{"formula": "Sc6Te3S2", "sg": "C2", "xc": "r2SCAN", "mean distance from S to its 6 nearest neighbours [Å]": 2.576, "mean distance from Te to its 6 nearest neighbours [Å]": 2.908}